First-principles data

| crystal | space group | system | theory | remark | E_surf [J m-2] |
|---|---|---|---|---|---|
| BaZrTeO6 | P-31c | (0001) surface | DFT-r2SCAN | may be polar | 1.70 |
| spinel ZnGa2O4 | Fd-3m | (110) surface | DFT-r2SCAN | - | 1.65 |
| tetragonal In2Ca4O | I4_1/amd | (001) facet | r²SCAN+rVV10 | - | 0.82 |
| rhombohedral Zr2MgN | R-3m | (0001) facet | DFT-r2SCAN | - | 1.28 |
| monoclinic MnMgSi2O6 | C2/c | (110) facet | r²SCAN+U | - | 0.87 |
| NaSbBr4 | P2/c | (121) surface | r²SCAN+rVV10 | - | 0.19 |
| Sr2MgTeO6 | C2/m | (010) surface | DFT-r2SCAN | - | 1.38 |
| tetragonal Ir2DySi2 | I4/mmm | (001) facet | DFT-r2SCAN | - | 1.71 |
| orthorhombic Pd3K2S4 | Fddd | (001) facet | DFT-r2SCAN | - | 0.12 |
| orthorhombic Ag2MgCa6 | Immm | (110) facet | DFT-r2SCAN | perhaps lowered by a distortion | 0.61 |
| Cu16Cd7CoSn8Te16S16 | Fmm2 | (001) surface | r²SCAN+rVV10 | - | 0.65 |
| orthorhombic Sc2CuKSe4 | Cmcm | (001) facet | r²SCAN+rVV10 | - | 0.59 |